DFT results

PW91 gives SrYCoO4 (Cmcm, no. 63) (ordered Amm2 structure with 78% unlike-atom pairs) an electronic DOS in a window of about ±0.4 eV centered on the Fermi energy of 0.373 states/eV per atom.